Calculated properties

| crystal | space group | theory | wavelength at the reflectance minimum [nm] | reflectivity at the dip wavelength [%] |
|---|---|---|---|---|
| Mo1 Ru2 | C2/m | r²SCAN | 550 | 64 |